First-principles data

TaIrO$_4$ (Cmmm, orthorhombic) (in the TaNbO$_4$ lattice) was studied in PBE, where its net moment equals 0.03 μB/atom.
LaCrGe$_2$ (Cmcm, orthorhombic) (applied [100]–[001] shear of +3.38%) was studied in WC, where its net moment equals 0.85 μB/atom.
BaFe2P2I2 (Immm) (spins alternating (001) planes) was studied in PBE, where its net moment equals 0.00 μB/atom.
Within PBEsol, TiVO$_4$ (I-4m2, tetragonal) (in the TiNbO$_4$ lattice) is found to have a net moment of 0.17 μB/atom.